Q: What does LAK on r²SCAN geometries give for an O atom (bonded to 4 In; 2.84 Å from the defect) at interstitial H (charge +1; as a hydroxyl; nearest metals Zn at 2.2 Å, Zn at 2.6 Å, In at 2.6 Å, In at 2.7 Å and In at 2.8 Å) in amorphous In-Ga-Zn oxide (In:Ga:Zn = 4:2:3) (remark: such values missed their lab check; a learned potential made the glass)?
A: The ¹⁷O NMR quadrupolar coupling parameter C_Q is -1.85 MHz.

Q: What does r2SCAN give for an O atom (bonded to 2 In, 1 Ga and 1 Zn; to 2 In and 2 Ga without the defect; 2.80 Å from the defect) at an O vacancy holding one H (charge -1; as H on metal; the missing O was bonded to 1 In and 2 Ga; nearest metals Ga at 1.5 Å, Zn at 1.6 Å, Zn at 2.3 Å, Ga at 2.5 Å and Ga at 3.0 Å) in amorphous InGaZnO4 (remark: such values missed their lab check; a learned potential made the glass; metals trap two of the electrons, and in HSE06 such forms are almost never as stable as charge +1)?
A: The ¹⁷O NMR quadrupolar coupling parameter C_Q is 3.75 MHz and the quadrupolar asymmetry parameter ηQ is 0.67.